Relaxed structures from a DFT study of Bi on As's site at the Ga core of the Frank partial of vacancy type in GaAs (F-43m)

They can include metastable forms and reference structures, such as a clean host or a free molecule. Learned potentials proposed many of the starting structures, and made any amorphous part.

The defect in the dipole's cell (As307BiGa308, charge +2), relaxed in r2SCAN:
616
Lattice="21.3215 -21.2769 -1.8854 20.0624 21.2769 1.9412 0 0 16.0337" pbc="T T T"
Ga 26.286 -11.045 0.025
As 26.285 -8.586 0.031
Ga 28.531 -7.62 -0.001
As 33.072 -7.474 0.028
Ga 7.863 -6.633 0.043
Ga 35.289 -6.301 0.032
As 28.498 -5.21 0.017
Ga 24.005 -4.545 0.041
As 7.914 -4.166 0.031
Ga 30.548 -3.892 0.027
As 35.293 -3.79 0.031
Ga 10.277 -3.613 -0.031
Ga 3.353 -2.951 0.029
As 24.101 -2.111 0.038
Ga 29.53 -1.699 0.05
Ga 26.362 -1.216 0.014
As 3.501 -0.468 0.042
As 37.753 -0.36 0.023
As 19.106 -18.336 0.092
Ga 21.495 -17.58 0.093
As 21.584 -15.117 0.073
Ga 23.941 -14.34 0.059
Ga 16.946 -14.104 0.078
As 23.968 -11.877 0.05
As 16.999 -11.638 0.072
Ga 19.348 -10.953 0.067
Ga 12.432 -10.399 0.079
As 19.376 -8.502 0.065
As 12.444 -7.944 0.091
Ga 21.7 -7.758 0.053
Ga 14.816 -7.39 0.062
As 21.704 -5.312 0.055
As 14.845 -4.958 0.063
Ga 17.194 -4.328 0.07
Ga 37.642 -2.861 0.051
As 17.246 -1.909 0.093
Ga 19.562 -1.172 0.069
Ga 12.702 -0.596 0.096
Ga 14.955 2.118 0.22
As 12.603 1.734 0.87
Ga 9.472 7.564 1.785
As 7.36 6.183 1.937
As 14.094 7.655 1.922
As 9.531 10.022 1.872
As 16.311 11.02 1.947
Ga 11.686 11.315 1.907
Ga 27.457 -14.295 2.033
As 27.469 -11.794 2.039
Ga 29.68 -10.64 2.011
As 29.741 -8.181 2.029
Ga 25.147 -7.772 2.038
Ga 31.874 -6.848 2.039
As 25.143 -5.321 2.042
Ga 27.4 -4.393 2.023
As 31.846 -4.357 2.038
As 4.505 -3.83 2.031
Ga 6.893 -3.161 2.034
Ga 34.039 -3.147 2.046
As 27.714 -1.959 2.028
Ga 22.998 -1.245 2.047
As 7.175 -0.649 2.023
Bi 34.013 -0.355 2.042
Ga 4.816 0.32 2.02
Ga 31.695 1.1 2.028
As 22.984 1.182 2.043
Ga 25.288 1.962 2.027
As 4.971 2.82 2.01
As 32.131 3.535 2.02
Ga 7.375 3.607 2.016
Ga 34.544 4.008 2.024
As 25.301 4.369 2.019
As 18.538 4.523 2.044
Ga 27.648 4.934 2.017
Ga 20.826 5.307 2.024
As 34.65 6.506 2.014
As 27.722 7.369 2.002
As 20.846 7.745 1.991
Ga 30.101 7.877 2.007
Ga 23.16 8.487 1.993
Ga 16.341 8.581 1.961
As 30.121 10.333 1.999
As 23.186 10.929 1.98
Ga 25.526 11.614 1.986
Ga 18.614 11.868 1.962
As 25.561 14.059 1.976
As 18.638 14.322 1.954
Ga 20.977 15.108 1.964
As 21.045 17.567 1.958
As 22.682 -18.406 2.103
Ga 17.954 -17.476 2.101
As 25.118 -15.149 2.067
As 18.07 -15.001 2.084
Ga 20.431 -14.274 2.079
As 20.481 -11.813 2.07
As 13.546 -11.333 2.071
Ga 22.816 -11.047 2.056
Ga 15.902 -10.717 2.075
As 22.838 -8.59 2.055
As 15.921 -8.266 2.077
As 8.957 -7.558 2.055
Ga 18.271 -7.625 2.07
Ga 11.309 -6.957 2.065
As 18.292 -5.187 2.075
As 11.324 -4.474 2.071
Ga 20.609 -4.455 2.061
Ga 13.735 -4.114 2.069
As 20.689 -2.019 2.063
As 13.707 -1.72 2.077
Ga 16.083 -1.074 2.084
Ga 38.955 0.46 2.051
As 16.256 1.318 2.096
Ga 18.523 2.094 2.062
Ga 13.993 5.26 2.127
As 11.57 4.743 2.534
As 12.745 1.499 3.388
As 10.851 6.879 3.661
Ga 12.898 8.273 3.905
As 12.894 10.707 3.923
As 15.151 14.236 3.942
As 17.504 17.598 3.947
As 19.973 20.88 3.948
Ga 26.273 -11.044 4.044
As 26.276 -8.584 4.047
As 12.446 -7.932 4.046
Ga 28.506 -7.586 4.027
As 33.077 -7.487 4.045
As 28.485 -5.187 4.039
Ga 24.009 -4.547 4.049
Ga 30.546 -3.889 4.045
Ga 3.354 -2.955 4.027
Ga 29.528 -1.697 4.005
As 3.507 -0.473 3.999
Ga 1.168 0.398 3.996
As 26.382 1.159 4.045
Ga 21.857 2.022 4.048
Ga 15.039 2.114 4.03
As 8.555 2.615 4.045
Ga 3.75 3.651 3.995
As 28.729 4.127 4.046
As 21.914 4.455 4.035
Ga 31.114 4.509 4.048
Ga 24.221 5.199 4.04
Ga 17.434 5.347 4.046
As 31.205 6.961 4.022
Ga 33.578 7.481 4.019
As 24.271 7.629 3.999
As 17.441 7.778 3.986
Ga 26.611 8.286 3.985
Ga 19.736 8.59 3.996
As 26.64 10.719 3.984
As 19.749 11.037 3.974
Ga 29.015 11.261 4
Ga 15.136 11.763 3.951
Ga 22.075 11.803 3.981
As 22.12 14.258 3.971
Ga 24.472 14.976 3.981
Ga 17.466 15.127 3.955
Ga 19.873 18.403 3.956
As 19.116 -18.344 4.107
Ga 21.5 -17.583 4.109
As 21.583 -15.12 4.086
Ga 23.938 -14.344 4.075
Ga 16.949 -14.104 4.086
As 23.96 -11.879 4.064
As 17.001 -11.638 4.078
Ga 19.35 -10.952 4.075
Ga 12.439 -10.388 4.06
As 19.378 -8.501 4.073
Ga 21.703 -7.759 4.061
Ga 14.815 -7.37 4.086
Ga 7.856 -6.628 4.059
Ga 35.29 -6.304 4.074
As 21.707 -5.314 4.063
As 14.837 -4.932 4.097
Ga 17.19 -4.325 4.08
As 7.899 -4.158 4.063
As 35.293 -3.792 4.067
Ga 37.642 -2.861 4.064
As 24.102 -2.114 4.053
As 17.246 -1.905 4.07
Ga 19.562 -1.166 4.058
Ga 26.364 -1.221 4.05
Ga 12.708 -0.786 4.136
As 37.752 -0.359 4.079
Ga 8.248 0.114 4.146
As 30.478 0.515 4.066
As 19.559 1.264 4.093
As 35.636 3.076 4.057
As 15.171 4.508 4.089
Ga 10.267 -3.638 4.177
Ga 35.443 0.559 4.162
Ga 11.026 3.091 4.25
As 10.353 -1.221 4.814
Ga 28.58 1.844 4.827
Ga 9.557 7.32 5.784
As 9.597 9.868 5.83
As 7.347 6.145 5.9
As 13.996 7.525 5.94
Ga 11.686 11.293 5.928
Ga 27.493 -14.313 6.046
As 27.487 -11.806 6.035
Ga 29.713 -10.673 5.953
As 29.77 -8.193 6.002
Ga 31.888 -6.795 6.035
Ga 27.395 -4.385 6.046
As 31.886 -4.27 6.044
As 4.469 -3.844 6.04
As 27.74 -1.958 6.044
Ga 4.668 0.341 6.03
Ga 31.936 0.887 6.038
Ga 25.212 1.918 6.04
As 4.954 2.822 5.999
As 32.157 3.427 6.026
Ga 7.375 3.599 6.016
Ga 34.531 4.041 6.048
As 25.34 4.348 6.027
Ga 27.669 5.074 6.025
Ga 20.809 5.297 6.04
As 34.649 6.524 6.032
As 27.707 7.472 6.011
As 20.857 7.737 5.997
Ga 30.105 7.899 6.02
Ga 16.253 8.514 5.98
Ga 23.168 8.489 6
As 30.128 10.35 6.009
As 23.187 10.928 5.987
As 16.286 10.974 5.962
Ga 25.531 11.595 5.993
Ga 18.593 11.845 5.973
As 25.56 14.046 5.988
As 18.628 14.307 5.962
Ga 20.969 15.1 5.97
As 21.044 17.562 5.961
As 22.698 -18.405 6.116
Ga 17.941 -17.491 6.104
As 25.138 -15.148 6.076
As 18.061 -15.01 6.092
Ga 20.421 -14.279 6.087
As 20.476 -11.816 6.08
As 13.534 -11.307 6.081
Ga 22.81 -11.047 6.068
Ga 15.9 -10.729 6.081
As 22.835 -8.589 6.066
As 15.922 -8.283 6.079
Ga 25.142 -7.768 6.051
As 8.971 -7.564 6.061
Ga 18.27 -7.63 6.078
Ga 11.358 -7.086 6.077
As 25.14 -5.317 6.056
As 18.288 -5.194 6.081
As 11.409 -4.66 6.084
Ga 20.604 -4.461 6.067
Ga 13.745 -4.007 6.102
Ga 6.835 -3.161 6.064
Ga 34.079 -2.959 6.053
As 20.661 -2.028 6.07
As 13.857 -1.564 6.143
Ga 22.974 -1.257 6.055
Ga 16.206 -1.031 6.09
As 6.927 -0.633 6.083
As 34.131 -0.332 6.09
Ga 38.994 0.449 6.074
As 22.935 1.169 6.052
As 16.053 1.371 6.136
Ga 18.385 2.11 6.08
As 18.509 4.535 6.07
Ga 13.896 5.075 6.075
As 12.105 3.437 6.384
As 10.384 -1.185 7.343
Ga 28.599 1.846 7.291
As 10.704 6.86 7.843
Ga 12.829 8.193 7.939
As 12.878 10.655 7.938
Ga 26.286 -11.044 8.043
As 26.288 -8.585 8.049
Ga 28.534 -7.619 8.02
As 33.07 -7.456 8.048
As 28.505 -5.209 8.037
As 7.914 -4.164 8.048
Ga 30.552 -3.886 8.049
Ga 10.277 -3.613 7.985
Ga 3.355 -2.952 8.047
Ga 29.54 -1.692 8.048
Ga 26.365 -1.22 8.04
Ga 8.336 0.21 7.963
Ga 1.176 0.399 8.041
As 30.526 0.508 8.036
As 26.388 1.16 8.036
As 8.586 2.824 8.045
As 35.62 3.047 8.044
Ga 3.773 3.653 8.005
As 28.733 4.142 8.014
As 21.921 4.453 8.039
Ga 31.127 4.485 8.019
Ga 24.225 5.199 8.013
As 31.208 6.947 8.018
Ga 33.572 7.504 8.028
As 24.267 7.629 8.01
As 17.45 7.777 7.981
Ga 26.607 8.287 8.03
Ga 19.742 8.587 7.99
As 26.636 10.718 8.01
As 19.75 11.033 7.979
Ga 29.01 11.259 8.011
Ga 15.118 11.74 7.963
Ga 22.073 11.799 7.987
As 15.154 14.22 7.964
As 22.111 14.251 7.978
Ga 24.459 14.966 7.985
Ga 17.469 15.123 7.966
As 17.508 17.595 7.958
Ga 19.883 18.402 7.966
As 20.018 20.878 7.965
As 19.111 -18.344 8.109
Ga 21.497 -17.581 8.11
As 21.584 -15.118 8.09
Ga 23.941 -14.34 8.076
Ga 16.948 -14.102 8.095
As 23.968 -11.877 8.067
As 17 -11.636 8.089
Ga 19.348 -10.952 8.084
Ga 12.43 -10.395 8.096
As 19.376 -8.501 8.082
As 12.443 -7.94 8.108
Ga 21.7 -7.758 8.071
Ga 14.816 -7.389 8.078
Ga 7.863 -6.631 8.059
Ga 35.278 -6.268 8.068
As 21.704 -5.312 8.073
As 14.845 -4.956 8.08
Ga 24.004 -4.545 8.059
Ga 17.193 -4.328 8.087
As 35.285 -3.741 8.067
Ga 37.644 -2.85 8.072
As 24.102 -2.111 8.056
As 17.244 -1.909 8.109
Ga 19.561 -1.172 8.086
Ga 12.702 -0.594 8.113
As 3.508 -0.469 8.062
As 37.715 -0.353 8.067
Ga 35.362 0.514 8.084
As 19.561 1.258 8.054
Ga 21.856 2.02 8.055
As 15.112 4.522 8.119
Ga 17.389 5.349 8.078
Ga 14.953 2.118 8.236
Ga 10.725 4.355 8.161
As 12.6 1.736 8.888
Ga 9.472 7.568 9.803
As 14.096 7.653 9.941
As 9.532 10.027 9.889
Ga 11.684 11.327 9.929
Ga 27.459 -14.291 10.049
Ga 29.684 -10.627 10.028
As 29.758 -8.163 10.045
Ga 27.403 -4.391 10.04
As 4.507 -3.831 10.048
As 27.727 -1.96 10.045
As 7.181 -0.65 10.04
Ga 4.824 0.32 10.037
Ga 31.874 0.993 10.046
Ga 25.281 1.959 10.044
As 4.974 2.821 10.027
As 32.158 3.479 10.037
Ga 7.377 3.608 10.034
Ga 34.545 4.035 10.041
As 25.3 4.367 10.036
Ga 27.645 4.944 10.033
Ga 20.825 5.308 10.04
As 7.361 6.185 9.954
As 34.65 6.523 10.031
As 27.72 7.377 10.019
As 20.845 7.745 10.007
Ga 30.104 7.872 10.023
Ga 23.159 8.488 10.009
Ga 16.343 8.578 9.981
As 30.121 10.331 10.015
As 23.186 10.93 9.996
As 16.314 11.016 9.971
Ga 25.525 11.615 10.002
Ga 18.617 11.866 9.98
As 25.561 14.06 9.992
As 18.642 14.321 9.973
Ga 20.98 15.107 9.982
As 21.048 17.565 9.976
As 22.686 -18.406 10.118
Ga 17.943 -17.492 10.109
As 25.12 -15.147 10.083
As 18.064 -15.012 10.098
Ga 20.426 -14.28 10.095
As 20.479 -11.816 10.086
As 27.473 -11.789 10.056
As 13.544 -11.328 10.088
Ga 22.815 -11.049 10.073
Ga 15.901 -10.716 10.092
As 22.838 -8.591 10.072
As 15.92 -8.265 10.093
Ga 25.147 -7.772 10.055
As 8.957 -7.556 10.071
Ga 18.271 -7.624 10.087
Ga 11.309 -6.956 10.083
Ga 31.889 -6.792 10.056
As 25.145 -5.32 10.059
As 18.291 -5.187 10.092
As 11.324 -4.473 10.088
Ga 20.607 -4.455 10.078
As 31.885 -4.272 10.054
Ga 13.735 -4.113 10.086
Ga 6.895 -3.161 10.05
Ga 34.06 -2.937 10.063
As 20.688 -2.019 10.08
As 13.705 -1.719 10.094
Ga 22.996 -1.245 10.063
Ga 16.082 -1.075 10.101
As 34.063 -0.309 10.057
Ga 38.957 0.452 10.068
As 22.978 1.182 10.059
As 16.253 1.317 10.113
Ga 18.52 2.094 10.079
As 18.537 4.522 10.06
Ga 13.993 5.259 10.146
As 11.57 4.743 10.554
As 12.744 1.498 11.405
As 10.851 6.88 11.677
Ga 12.898 8.276 11.922
As 12.894 10.711 11.939
Ga 28.51 -7.585 12.04
Ga 3.356 -2.956 12.044
Ga 29.539 -1.691 12.041
As 3.514 -0.474 12.013
Ga 1.179 0.398 12.006
Ga 35.36 0.516 12.032
Ga 15.038 2.112 12.048
As 35.62 3.05 12.045
Ga 3.753 3.652 12.011
As 31.208 6.945 12.032
Ga 33.575 7.489 12.034
As 24.269 7.63 12.014
As 17.444 7.773 12.003
Ga 26.609 8.29 12.001
Ga 19.738 8.588 12.013
As 26.639 10.722 12.001
As 19.752 11.035 11.991
Ga 29.015 11.262 12.014
Ga 15.135 11.768 11.968
Ga 22.077 11.802 11.998
As 15.152 14.245 11.959
As 22.123 14.256 11.988
Ga 24.474 14.975 11.999
Ga 17.47 15.13 11.972
As 17.506 17.598 11.964
Ga 19.875 18.402 11.973
As 19.976 20.878 11.965
As 19.116 -18.344 12.116
Ga 21.5 -17.583 12.121
As 21.584 -15.119 12.102
Ga 23.938 -14.343 12.091
Ga 16.949 -14.104 12.098
As 23.961 -11.879 12.08
As 17.001 -11.638 12.093
Ga 19.35 -10.952 12.09
Ga 26.274 -11.043 12.06
Ga 12.438 -10.388 12.079
As 26.279 -8.582 12.063
As 19.378 -8.501 12.089
As 12.446 -7.932 12.064
Ga 21.703 -7.759 12.077
As 33.075 -7.47 12.058
Ga 14.815 -7.37 12.103
Ga 7.856 -6.628 12.076
Ga 35.28 -6.27 12.071
As 21.707 -5.314 12.079
As 28.492 -5.185 12.053
As 14.836 -4.933 12.113
Ga 24.008 -4.547 12.064
Ga 17.19 -4.325 12.097
As 7.899 -4.158 12.08
Ga 30.551 -3.883 12.057
As 35.285 -3.742 12.064
Ga 37.643 -2.849 12.077
As 24.103 -2.113 12.069
As 17.245 -1.906 12.087
Ga 19.561 -1.166 12.074
Ga 26.367 -1.225 12.058
As 37.713 -0.352 12.069
As 30.528 0.508 12.057
As 26.388 1.155 12.05
As 19.556 1.264 12.109
Ga 21.853 2.022 12.064
As 8.555 2.615 12.063
As 28.734 4.135 12.052
As 15.172 4.506 12.107
As 21.913 4.456 12.051
Ga 31.126 4.484 12.051
Ga 24.22 5.2 12.053
Ga 17.435 5.344 12.063
Ga 10.267 -3.638 12.195
Ga 12.707 -0.786 12.154
Ga 8.249 0.114 12.165
Ga 11.026 3.091 12.27
As 10.354 -1.222 12.834
Ga 28.599 1.844 12.793
Ga 9.556 7.321 13.8
As 9.598 9.872 13.846
As 7.347 6.146 13.916
Ga 11.684 11.305 13.94
Ga 29.713 -10.673 13.97
As 29.77 -8.193 14.017
As 34.131 -0.332 14.026
Ga 4.668 0.341 14.047
Ga 25.212 1.918 14.044
As 4.954 2.822 14.016
As 32.156 3.427 14.049
Ga 7.375 3.6 14.033
Ga 34.531 4.04 14.039
As 25.339 4.348 14.039
Ga 27.669 5.074 14.035
As 34.649 6.524 14.039
As 13.997 7.522 13.955
As 27.707 7.472 14.024
As 20.858 7.737 14.015
Ga 30.105 7.899 14.025
Ga 16.254 8.51 13.994
Ga 23.169 8.489 14.017
As 30.128 10.35 14.021
As 23.188 10.928 14.005
As 16.289 10.97 13.973
Ga 25.532 11.595 14.012
Ga 18.595 11.844 13.989
As 25.561 14.046 14.006
As 18.632 14.305 13.977
Ga 20.972 15.099 13.986
As 21.046 17.559 13.977
As 22.694 -18.404 14.131
Ga 17.952 -17.475 14.113
As 25.137 -15.149 14.092
As 18.066 -15 14.107
Ga 20.426 -14.274 14.103
Ga 27.493 -14.313 14.063
As 20.478 -11.812 14.096
As 27.487 -11.806 14.052
As 13.535 -11.313 14.097
Ga 22.812 -11.045 14.084
Ga 15.901 -10.73 14.098
As 22.836 -8.587 14.082
As 15.921 -8.284 14.096
Ga 25.143 -7.767 14.066
As 8.971 -7.565 14.078
Ga 18.269 -7.63 14.095
Ga 11.358 -7.088 14.095
Ga 31.888 -6.795 14.056
As 25.141 -5.317 14.07
As 18.287 -5.195 14.098
As 11.409 -4.661 14.102
Ga 20.604 -4.462 14.084
Ga 27.395 -4.384 14.057
As 31.886 -4.271 14.061
Ga 13.745 -4.008 14.12
As 4.469 -3.845 14.058
Ga 6.835 -3.162 14.081
Ga 34.078 -2.959 14.07
As 20.661 -2.028 14.086
As 27.741 -1.957 14.059
Ga 22.974 -1.257 14.07
Ga 16.206 -1.032 14.108
As 6.927 -0.633 14.101
Ga 38.994 0.449 14.062
Ga 31.936 0.887 14.057
As 22.935 1.169 14.063
Ga 18.386 2.108 14.098
As 18.51 4.533 14.088
Ga 13.896 5.073 14.091
Ga 20.81 5.296 14.057
As 13.857 -1.565 14.161
As 16.054 1.37 14.154
As 12.106 3.433 14.403
Ga 28.58 1.846 15.257
As 10.383 -1.186 15.362
As 10.703 6.86 15.858
As 12.878 10.655 15.946
Ga 8.334 0.209 15.981
As 30.476 0.516 16.026
Ga 35.443 0.557 15.955
As 26.383 1.163 16.042
As 35.635 3.074 16.033
Ga 3.77 3.652 16.021
As 28.728 4.133 16.021
Ga 31.115 4.511 16.023
Ga 24.227 5.198 16.027
As 31.204 6.963 16.028
Ga 33.574 7.495 16.044
As 24.269 7.628 16.027
As 17.45 7.777 15.998
Ga 12.829 8.193 15.951
Ga 26.61 8.283 16.047
Ga 19.743 8.587 16.007
As 26.637 10.715 16.027
As 19.75 11.033 15.996
Ga 29.01 11.257 16.026
Ga 15.118 11.74 15.966
Ga 22.074 11.798 16.005
As 15.154 14.219 15.953
As 22.111 14.251 15.996
Ga 24.459 14.965 16.003
Ga 17.469 15.124 15.976
As 17.508 17.595 15.968
Ga 19.883 18.402 15.979
As 20.019 20.878 15.963
Ga 1.166 0.4 16.051
As 19.566 1.258 16.071
Ga 21.862 2.019 16.07
As 8.585 2.823 16.061
As 15.113 4.522 16.135
As 21.923 4.453 16.056
Ga 17.39 5.349 16.096
Ga 10.725 4.354 16.176
